Within r2SCAN, an ordered alloy with Ca substituting for 1 of 16 Mo atoms in molybdenum (Mo) [Im3̄m] (uncharged Mo₁₅Ca ordered cell, symmetry Pm-3m) (remark: good to about 1 Å³) is found to have a volume change per Ca atom (from the pure host) of 5.5 Å³.
Within LDA, monoclinic (P21/c) ZrO2 with Ho on 6.25% of the cation sites and compensating vacancies on 1.56% of the O sites (stress-free, one quasi-random Zr30Ho2O63 cell) (remark: not checked against measurements) is found to have a shortest edge of the pseudocubic cell of 5.120 Å, a middle edge of the pseudocubic cell of 5.182 Å and a longest edge of the pseudocubic cell of 5.268 Å.
Within HSE06 on r2SCAN geometries, a Ga atom (bonded to 4 O; 3.13 Å from the defect) at an O vacancy holding one H (charge +1; as H on metal; the missing O was bonded to 2 Ga; nearest metals Ga at 1.8 Å, Ga at 2.4 Å, Zn at 2.7 Å, Ga at 2.9 Å and Zn at 3.0 Å) in a-InGaZnO (In:Ga:Zn = 1:4:1) (remark: such values missed their lab check; a learned potential made the glass) is found to have a quadrupole coupling C_Q of ⁷¹Ga of -23.8 MHz.
A Si atom (bonded to H and 3 Cl, and to Ta of the surface) of intact adsorbed SiHCl3 on bare cubic TaN(100), distorted (coverage 0.65 per nm²) was studied in r2SCAN+rVV10 (remark: the thin slab distorts; the surface is metastable, as it has a lower form; partly dissociated, with a bond stretched by over 18%; at best metastable, as a reacted form is lower), where its bond length Si-H equals 1.49 Å, its shortest bond length Si-Cl equals 2.39 Å, its longest bond length Si-Cl equals 2.45 Å, its bond length Si-Ta (to the surface) equals 2.72 Å and its height above the adsorbate-free surface's top heavy atom equals 1.9 Å.
Within PBEsol, diffusion of La along the fcc Rh Σ5 (210)[001] symmetric tilt GB (remark: the same calculation in r2SCAN missed its lab check) is found to have a segregation energy from its most stable site in bulk Rh (negative if bound) of -3.31 eV.
Within rev-vdW-DF2//r2SCAN+rVV10, the reaction HBr(g) → HBr(surface, split or whole) on initially clean GaN(101̄0) with 1.0 adsorbed HBr molecules per nm² (0.99 nm² surface cell) (remark: not checked against measurements) is found to have a mean reaction energy (from zero up to this coverage) of -3.00 eV.
An O atom (neighbours Ga at 1.81 Å (which has 4 O), Ga at 1.91 Å (3 O), Zn at 1.94 Å (4 O); 3.16 Å from the defect) at an O vacancy (charge 0; the missing O was bonded to 3 Ga; nearest metals Ga at 1.6 Å, Ga at 1.6 Å, Ga at 2.9 Å, Zn at 3.7 Å and Ga at 3.7 Å) in amorphous Ga-Zn-O with Ga:Zn = 5:1 was studied in r2SCAN ΔSCF (remark: not checked against measurements; a learned potential made the glass), where its core-level O 1s binding-energy shift (relative to its element's mean in the defect-free film) equals -0.70 eV.
Within r2SCAN + defect scattering theory, an additional atom of molybdenum in trimolybdenum silicide (Mo₃Si) [Pm3̄n] (occupying a Si site after displacing its Si atom) (remark: not checked against measurements; less reliable, as a host atom has left its site) is found to have a residual resistivity in the dilute limit of 48.8 μΩ cm per at.%.